Simulation summary

HISS predicts that the (010) surface of RhNi3Si2 (Pmc21) (6.9 Å film) has a density of states within about 0.2 eV of the Fermi energy of 0.213 states/eV per atom. DFT-HSE06 predicts that a (010) thin film of Sr2Ag2Ge (~12 Å thick, indexed on the ordered crystal's axes) has a density of states within about 0.2 eV of the Fermi energy of 0.340 states/eV per atom.